Computed values

According to DFT-PBEsol, ordered Ca₃Sn₀.₅Ge₀.₅O (P4/mmm, #123) (+2.4% biaxial strain in the (001) plane) has a perpendicular strain ε_⊥ along the (001) normal of -1.052 %. At the PBE+D3(BJ) level, Co5SbO12 (C2/m) (+1.5% shear strain between [010] and [001]) shows a theoretical band gap of 0.00 eV. At the DFT (LDA) level, CsSrI3 (Cm) shows an electron effective mass of 0.29 mₑ. According to PBE+U, BGd₃O₉W (P6₃, #173) has a magnetization M of 1.50 μ_B/atom. At the rev-vdW-DF2 level, CuO₂Sn (P4mm, #99) (on the lattice of CdSnO2) shows a density of states within about 0.2 eV of the Fermi energy of 0.524 states/eV per atom and a mean magnitude of the group velocity on the Fermi surface of 2.697 10⁵ m/s. At the r2SCANh level, ordered In₂S₁.₅Se₁.₅ (R32, #155) (-3.6% biaxial strain in the (10-10) plane) (remark: doubtful: the step to a band edge, which was taken from another method's bands, may not hold here) shows a theoretical band gap of 0.69 eV. As measured, F2Zn (P42/mnm) has a band gap of 7.0 eV. At the DFT-PBE level, rutile F₂Zn (P4₂/mnm, #136) shows a theoretical band gap of 3.67 eV. At the PET-OMAD-S (machine-learned potential) level, ordered Cd₀.₇₅Mg₀.₂₅Se₀.₇₅Te₀.₂₅ (P3m1, #156) shows a Voigt–Reuss–Hill shear modulus of 13.70 GPa, a Young's modulus E in the Hill approximation of 37.41 GPa, an elastic stiffness c11 of 65.53 GPa, an elastic stiffness c12 of 39.64 GPa, an elastic stiffness c13 of 32.70 GPa and an elastic stiffness c33 of 76.37 GPa. At the WC level, LiNbSe3 (R3c) shows a theoretical band gap of 0.37 eV. According to DFT-PBEsol, ordered HgS₀.₆Se₀.₄ (R3̄m, #166) has a ΔE_f of -0.07 eV atom⁻¹. At the PET-OMat-S (machine-learned potential) level, Ga₄Hf (Im3̄m, #229) shows a B_0 of 48 GPa. According to PET-OMat-S+D3(BJ) (machine-learned potential), YSc2Al3N6 (Cm) (remark: without LO-TO splitting) has a maximum zone-center phonon frequency (no LO-TO splitting) of 751 cm⁻¹. At the DFT-r2SCAN level, ordered W₀.₅Mo₀.₅N (Pmm2, #25) shows a distance from tungsten to the furthest atom in its first coordination sphere of 2.192 Å. According to PET-OMAD-S (machine-learned potential), ordered Zr₀.₅Ti₀.₅Ge (P6̄m2, #187) (started as P-6m2) has a ΔE_f of -0.68 eV atom⁻¹. At the HSE06@PBE level, Li₈O₆Sn (R3̄, #148) shows a theoretical minimum vertical band gap of 5.822 eV. According to DFT-PBEsol, Si₂V₂Zr (I4/mmm, #139) (remark: without LO-TO splitting) has a maximum zone-center phonon frequency (no LO-TO splitting) of 510 cm⁻¹.